First-principles data

[r2SCAN] MnRh4CuIn2 (P4/mmm): Fermi-level DOS projected onto Mn 3d orbitals (per eV per Mn atom) = 0.27, Fermi-level DOS projected onto Rh 4d orbitals (per eV per Rh atom) = 0.85, Fermi-level DOS projected onto Cu 3d orbitals (per eV per Cu atom) = 0.28, Fermi-level DOS projected onto In 5s orbitals (per eV per In atom) = 0.034, Fermi-level DOS projected onto In 5p orbitals (per eV per In atom) = 0.15
[r²SCAN+rVV10] C₂H₈Ag₂ClN₅O₃S₂ (P1̄): Cl-site Vzz = 5.75 ×10²¹ V/m², (Vxx − Vyy)/Vzz at the Cl site = 0.35, magnitude of e²qQ/h at the Cl site = 11.4 MHz, highest Cl NQR frequency = 5.80 MHz